Calculated properties

Calculations on Zn9Cu2Zr in I41/amd, #141 with DFT-r2SCAN yield an average energy of a set of vacancies of 0.70 eV.